Task: estimate the LAK ΔSCF on r2SCAN geometries result for the nearest metal to an H on metal at interstitial H (charge -1) in amorphous In-Ga-Zn oxide (In:Ga:Zn = 2:1:1) (remark: not checked against measurements; a learned potential made the glass; without the cell's charged background, about 0.2 eV higher per unit of positive charge; some sites aren't minima in HSE06; some sites include a lasting rearrangement of the glass; most sites probably have a lower form).
Answer: In 3d BE shift vs. the defect-free film's In mean (average of 14 In sites) -0.19 eV, minimum In 3d core-level shift (CLS) across 14 In sites, referenced to the mean In binding energy in the defect-free film -0.58 eV, In 3d core-level shift (CLS) from the mean In 3d BE of the defect-free film, maximum across the 14 sites that are In 0.28 eV, ΔE<sub>B</sub>(In 3d) averaged over the 3 sites with a first coordination shell of 4 O and 1 H, measured from the mean In value in the film without defects -0.32 eV and ΔE<sub>B</sub>(In 3d) averaged over the 10 sites with a first coordination shell of 5 O and 1 H, measured from the mean In value in the film without defects -0.18 eV

Task: estimate the HSE06 on r2SCAN geometries (VASP) result for O replacing P at the coherent twin interface with (111) twin plane in GaP in F-43m (rotation-type twin, net charge +1, vs. the equivalent bulk site on whichever side of the polar fault is lower in energy) (remark: not checked against measurements; uncertain by about 0.005 eV from the potential step across the fault).
Answer: site energy ΔE in a hexagonal (h) stacking environment, 1.2 Å from the centre of the planar defect towards the cation-terminated face -0.041 eV and site energy at 2.0 Å from the fault center toward the anion face (cubic stacking) 0.023 eV

Task: estimate the r2SCAN+rVV10 + harmonic transition-state theory on rescaled rev-vdW-DF2 geometries and vibrations result for in-diffusion of C at ferromagnetic Co(0001) (C areal density 2.1 nm⁻², from the energetically preferred site in the top 2.15 Å to that 2.15–4.3 Å below the surface) (remark: the same calculation in rev-vdW-DF2 missed its lab check; a lower route may have been missed).
Answer: decadic logarithm of the 200 °C rate coefficient in s⁻¹ -7.3, decadic logarithm of the 300 °C rate coefficient in s⁻¹ -3.7 and decadic logarithm of the 400 °C rate coefficient in s⁻¹ -1.2

Q: What does r2SCAN+rVV10 give for one C atom on the otherwise adsorbate-free, distorted (100) surface of cubic TaN (remark: this method missed its lab check on barriers; the adatom is metastable, as it's lower once it enters or rearranges the surface; it may sink or react before it hops; the slab's magnetism may be an artefact; a soft, vacancy-free slab, unlike the real crystal)?
A: The activation energy for adatom hopping along the easiest direction is 2.076 eV and the activation energy for adatom hopping in the second easiest direction is 2.264 eV.

Task: estimate the harmonic transition-state theory on rev-vdW-DF2 result for the N<sub>2</sub>H<sub>4</sub>* → NH<sub>2</sub>NH* + H* step on ruthenium(0001) carrying 1.9 preadsorbed 1,3-cyclohexadiene (chd) molecules per nm² (1.59 nm² cell, chd: 1,3-cyclohexadiene) (remark: this method missed its lab check on clean surfaces' barriers; any barrier to entering the layer is left out).
Answer: log10 of the reactive sticking coefficient at 300 °C, neglecting site blocking by the layer 0.0

Task: estimate the TASK on r2SCAN geometries result for Se-doped 3C-SiC (F-43m) with 3.12% of the Si sites substituted (1.5×10²¹ cm⁻³) (non-SOC calculation, ordered array of charge-neutral dopants, undoped r2SCAN cell parameters, dopant point group -43m) (remark: the same calculation in HSE06 missed its lab check; another form is close in energy, and other methods may prefer it; the Fermi level is uncertain).
Answer: Fermi level relative to the valence band maximum 2.758 eV

Q: What does HSE06 (relaxed in HSE06) give for interstitial O in amorphous In-Ga oxide (In:Ga = 1:1) (at a site where it rests at charge 0 as a peroxide ion, with O bonded to Ga at 1.91 Å, In at 2.38 Å, and O bonded to In at 2.12 Å, In at 2.13 Å, Fermi level at the conduction band minimum, against ½O2) (remark: a learned potential made the glass; not checked against measurements, and a related check on crystals missed; one site in one model)?
A: The formation energy in charge state 0 is 1.01 eV, the formation energy in charge state -1 is 0.66 eV and the formation energy in charge state -2 is -0.45 eV.

Q: What does optB86b-vdW give for an antiparallel bilayer of GaSe-type AlSe on SnS<sub>2</sub> in AbC AccA stacking (stacking listed bottom to top, anions in uppercase, layers strained to a common in-plane lattice constant) (remark: not checked against measurements)?
A: The electrostatic potential of the top vacuum region relative to the bottom one is 163.2 mV, the rigid-layer shear mode frequency is 17.7 cm-1 and the rigid-layer breathing mode frequency is 32.0 cm-1.

Task: estimate the HISS result for a near-interface V_S–H complex for h-BN on single-layer MoS<sub>2</sub> (defect depth 1.5 Å from interface 1, host monolayer MoS<sub>2</sub>) (remark: one site in one model; shallow levels aren't counted; includes a wider rearrangement of the stack).
Answer: equilibrium charge state at E<sub>F</sub> = E<sub>VBM</sub> of monolayer MoS<sub>2</sub> 1 e and equilibrium charge state (E<sub>F</sub> at the 1L-MoS<sub>2</sub> CBM) -1 e

Q: What does DD-RSH-CAM give for an Au-for-Be substitution in wurtzite BeO in P6<sub>3</sub>mc (remark: spin-orbit coupling matters here, and is left out; less sure for a partly filled d or f shell; the host's gap may be too wide; this method missed its lab check)?
A: The (2+/+) thermodynamic transition level above the valence band edge is 2.02 eV, the (2+/+) thermodynamic transition level below the conduction band edge is 9.65 eV, the (+/0) thermodynamic transition level above the valence band edge is 3.73 eV, the (+/0) thermodynamic transition level below the conduction band edge is 7.94 eV, the (0/-) thermodynamic transition level above the valence band edge is 4.64 eV and the (0/-) thermodynamic transition level below the conduction band edge is 7.02 eV.

Q: What does ωB97M-V//r2SCAN+rVV10 give for O<sub>2</sub> on unterminated 4H-SiC(11-20) (non-dissociative adsorption, θ = 0.93 nm⁻²) (remark: the same calculation in r2SCAN+rVV10 missed its lab check)?
A: The adsorption energy (negative if bound) is -2.67 eV.

Task: estimate the binary-encounter-Bethe (BEB) theory on G0W0 levels//ωB97X-D3(BJ) result for gaseous SnFBr3 (name: tribromofluorotin) (remark: not checked against measurements).
Answer: E(σ<sub>max</sub>) for electron-impact ionization 67 eV

Task: estimate the rev-vdW-DF2 result for SiH<sub>2</sub>Cl<sub>2</sub>(ads) → SiHCl<sub>2</sub>(ads) + H(ads) on Si-terminated NbSi<sub>2</sub>(10-12), CH<sub>3</sub>O-precovered at 7.8 nm⁻² (1.53 nm² of surface per periodic cell) (remark: this method missed its lab check on clean surfaces' barriers; the saddle has no imaginary mode on a rigid slab; the surface itself rearranges; the layer rearranges into a higher form than its reference, and a lower one may exist; it binds differently on the clean surface).
Answer: TS energy shift, covered minus clean surface, gas-referenced 2.03 eV

Q: What does HSE06 hybrid DFT give for a Ba-for-Hf substitution complexed with a W-for-Hf substitution in monoclinic HfO<sub>2</sub> (charge +1, spin 1/2, about C1 symmetry, nucleus: Hf with 7 O at 1.97 to 2.62 Å, 2.25 Å from the atom with the most spin) (remark: a lower, rearranged state exists; the isotropic part lacks core polarization)?
A: The hafnium-177 hyperfine interaction tensor eigenvalue closest to zero is -22.3 MHz, the intermediate-magnitude principal value of the ¹⁷⁷Hf hyperfine tensor is -23.4 MHz and the largest-magnitude principal value of the ¹⁷⁷Hf hyperfine tensor is -24.4 MHz.

Q: What does HSE06 hybrid DFT give for an O vacancy near the interface of SiO2 on Si3N4 (model 2) (4.2 Å into the amorphous SiO2 from interface 1, at a site bonded to 2 Si) (remark: one site in one model; one charge is only metastable; this method missed its lab check; includes rebonding)?
A: The ε<sub>vert</sub>(+1→0) − E<sub>VBM</sub>(a-Si<sub>3</sub>N<sub>4</sub>) is 3.70 eV, the energy gained by relaxing the defect in charge state 0 from the geometry of charge state +1 is 5.96 eV and the mass-weighted displacement ΔQ between charge states +1 and 0 is 11.5 amu^½ Å.

Task: estimate the harmonic transition-state theory on r2SCAN+rVV10//rev-vdW-DF2 result for the reaction Ti(N(CH3)2)2Cl2* → Ti(N(CH3)2)Cl2* + N(CH3)2* on Si-terminated C54-TiSi2(111) precovered with 13.9 H per nm² (1.36 nm² of surface per periodic cell) (remark: the same calculation in rev-vdW-DF2 missed its lab check on clean surfaces' barriers; the surface itself rearranges; the layer rearranges into a higher form than its reference, and a lower one may exist; may include a further rebuilding of the surface; getting through the layer probably has a higher barrier; may be too fast, as any rise to the separated fragments isn't counted).
Answer: decadic logarithm of the forward rate coefficient in s⁻¹ at 200 °C 6.7, decadic logarithm of the forward rate coefficient in s⁻¹ at 300 °C 7.0, decadic logarithm of the forward rate coefficient in s⁻¹ at 400 °C 7.3 and log10 of the reactive sticking coefficient at 300 °C, neglecting site blocking by the layer -5.3

Task: estimate the HSE06 hybrid DFT result for a •Al≡N3 dangling bond with an added H, near the interface of Si<sub>3</sub>N<sub>4</sub> on polar-face Al<sub>0.25</sub>Ga<sub>0.75</sub>N (0.7 Å inside Al<sub>0.25</sub>Ga<sub>0.75</sub>N from interface 1, where its (0001) metal face meets Si<sub>3</sub>N<sub>4</sub>) (remark: one site in one model; shallow levels aren't counted; a lower structure may be missing; a form with H as a separate proton is probably lower).
Answer: stable charge state across the Al<sub>0.25</sub>Ga<sub>0.75</sub>N band gap 0.00 e

Task: estimate the HSE06 hybrid DFT result for Hf-site Si near the a-HfO<sub>2</sub>/a-InGaZn<sub>4</sub>O<sub>7</sub> interface (a-HfO<sub>2</sub> side, 2.5 Å from interface 1, site with 7 O nearest neighbors) (remark: one site in one model).
Answer: total spin magnetic moment (q = 0) 0.00 μB, nearest-neighbor distance of the Si atom, to O, charge state 0 1.605 angstrom and intrinsic atomic orbital charge, Si atom, q = 0 1.69 e

Q: What does r2SCAN meta-GGA give for an O atom (bonded to 4 In; 2.99 Å from the defect) at interstitial H (charge -1; as H on metal; nearest metals In at 1.9 Å, In at 2.0 Å, In at 2.9 Å, Zn at 3.1 Å and Zn at 3.4 Å) in amorphous In-Zn oxide (In:Zn = 5:1) (remark: such values missed their lab check; a learned potential made the glass; usually not the lowest form at this charge)?
A: The NQCC C_Q for ¹⁷O is -2.20 MHz and the asymmetry parameter η of the electric field gradient tensor is 0.64.

Q: What does r2SCAN meta-GGA give for an O atom (bonded to 1 In and 2 Ga; 2.62 Å from the defect) at interstitial H (charge +1; as a hydroxyl; nearest metals Ga at 2.3 Å, Ga at 2.5 Å, Ga at 2.7 Å, In at 2.9 Å and In at 3.1 Å) in amorphous indium gallium oxide with an atomic In:Ga ratio of 1:5 (remark: not checked against measurements; a learned potential made the glass; without the cell's charged background, about 0.2 eV higher per unit of positive charge; with the core hole its sign may differ)?
A: The initial-state O 1s core-level binding energy shift relative to the O average in the defect-free film is -0.20 eV and the initial-state ΔBE(O 1s) vs. the same atom without the defect is 0.12 eV.

Q: What does r2SCAN+rVV10 give for a single palladium atom on the (100) face of molybdenum (remark: this method missed its lab check on metal adatoms; the slab's magnetism may be an artefact)?
A: The adatom adsorption energy E<sub>ads</sub> (gas-phase atom as zero, negative if bound) is -4.990 eV.

Task: estimate the HSE06 on HSE06+D3(BJ) geometries result for an O atom (bonded to 2 Si at 1.62 to 1.65 Å with an angle of 119°; 2.7 Å from the defect's centre; 6.0 Å into the amorphous SiO2 from the other interface) at an O vacancy (charge 0; 7.6 Å into the amorphous SiO2 from the interface) in a stack of a-SiO<sub>2</sub>-coated MoS<sub>2</sub> monolayer (remark: one small model of the interface).
Answer: ground-state IAO charge of O -0.92 e

Q: What does DD-r2SCAN give for a Ti-for-Si substitution complexed with H at an interstitial site in β-Si<sub>3</sub>N<sub>4</sub> (lowest-energy configuration for each charge state) (remark: not checked against measurements)?
A: The (0/-) thermodynamic transition level above the valence band edge is 3.67 eV, the ∂(ε(0/-1) − E<sub>VBM</sub>)/∂P is -5 meV/GPa and the pressure dependence of the (0/-1) level depth below E<sub>C</sub>, d(E<sub>C</sub> − E<sub>T</sub>)/dP is 19 meV/GPa.

Q: What does r2SCAN ΔSCF on r2SCAN+rVV10 geometries give for a Mg atom (in C5H5MgO3; bonded to C, and to 3 O of the surface) of the adsorbed product of the step O-Mg(C5H5)* + O3 → O-Mg(C5H5O3)* (earlier: MgCp2 binds at O-H and loses Cp as CpH) on OH-terminated MgO(111) with a bridging OH density of 13.1 nm⁻² (adsorption density 1.09 nm⁻²) (remark: its lab check passed, but had no case like this; its calibration, in a metal, may not carry over; the product may have lower forms)?
A: The BE(Mg 2p3/2) relative to E<sub>vac</sub> of the surface prior to adsorption (single-line experimental calibration) is 52.17 eV.